## L12 Pt<sub>3</sub>Al(311) slab, 5.8 Å thick film
HISS results
electronic density of states near the Fermi level (within about 0.2 eV): 0.444 states/eV per atom

## tetragonal SrMgZnGe<sub>2</sub>(100) slab (I-4m2, no. 119), 4.4 Å thick film
AM05 results
electronic density of states near the Fermi level (within about 0.2 eV): 0.258 states/eV per atom

## tetragonal MgNbPt<sub>2</sub>(110) slab (P4/mmm, no. 123), 4.0 Å thick film
MS-PBEl results
electronic density of states near the Fermi level (within about 0.2 eV): 0.768 states/eV per atom

## rhombohedral BaPdGe<sub>2</sub>(11-20) slab (R-3m, no. 166), 6.4 Å thick film
PBEsol results
remark: doubtful
electronic density of states near the Fermi level (within about 0.2 eV): 0.648 states/eV per atom

## tetragonal Ni<sub>2</sub>AuIn<sub>2</sub>(100) slab (P4/mbm, no. 127), 13.7 Å thick film
r2SCAN+rVV10 results
electronic density of states near the Fermi level (within about 0.2 eV): 0.529 states/eV per atom

## tetragonal LaPtRhGe<sub>2</sub>(100) slab (P4/nmm, no. 129), 6.4 Å thick film
PBEsol results
electronic density of states near the Fermi level (within about 0.2 eV): 0.769 states/eV per atom

## rhombohedral YScAsTe (R3m, no. 160)
r2SCAN results
electronic density of states near the Fermi level (within about 0.2 eV): 0.529 states/eV per atom
average Fermi velocity: 3.602 10⁵ m/s

## rhombohedral ZrInSeS(11-20) slab (R3m, no. 160), 7.2 Å thick film
LDA results
electronic density of states near the Fermi level (within about 0.2 eV): 0.411 states/eV per atom